[WC] orthorhombic HfMo5 [Cmmm, #65], with the lattice vectors of VMo5: density of states within about 0.2 eV of the Fermi energy = 0.453 states/eV per atom
[DFT (PBEsol)] trigonal CaMgPd2Si2 [P-3m1, #164], +0.5% uniaxial deformation along [11-20]: density of states within about 0.2 eV of the Fermi energy = 0.423 states/eV per atom, E_strained − E_unstrained = 0.244 meV/atom, uniaxial stress (tension positive) = 0.714 GPa
[HSE06 hybrid DFT] tetragonal Co2Ga2HfIr2Mn [P-4m2, #115]: density of states within about 0.2 eV of the Fermi energy = 0.211 states/eV per atom, spin polarization around the Fermi energy = 9.35 %, maximum atom-resolved spin moment = 3.704 μ_B
[DFT (PBEsol)] orthorhombic AsCo2InP [Fmm2, #42], with the lattice vectors of MgCo2AsP: density of states within about 0.2 eV of the Fermi energy = 0.701 states/eV per atom
[GAM] tetragonal GaIn2Zr3 [P4/mmm, #123]: density of states within about 0.2 eV of the Fermi energy = 0.792 states/eV per atom
[DFT (PBEsol)] tetragonal La3N2Sn [I4/mmm, #139], with the lattice vectors of La3SnO2: density of states within about 0.2 eV of the Fermi energy = 0.601 states/eV per atom
[TPSS] tetragonal MoNb2Ni [P4/mmm, #123]: density of states within about 0.2 eV of the Fermi energy = 0.987 states/eV per atom
[r2SCAN+SOC] monoclinic Ge2In4La3 [C2/m, #12]: density of states within about 0.2 eV of the Fermi energy = 0.357 states/eV per atom
[DFT (PBEsol)] tetragonal Ba2CdIn7 [P-4m2, #115] (remark: doubtful): density of states within about 0.2 eV of the Fermi energy = 0.338 states/eV per atom
[SCAN] cubic TaZn7 [Fm-3m, #225]: density of states within about 0.2 eV of the Fermi energy = 0.245 states/eV per atom
[optB86b-vdW] tetragonal Ba2O4V [I4/mmm, #139]: density of states within about 0.2 eV of the Fermi energy = 0.400 states/eV per atom, spin polarization around the Fermi energy = 82.66 %, maximum atom-resolved spin moment = 0.710 μ_B
[HSE06 hybrid DFT] hexagonal FeRe3 [P63/mmc, #194], with the lattice vectors of Mn3Fe: density of states within about 0.2 eV of the Fermi energy = 0.579 states/eV per atom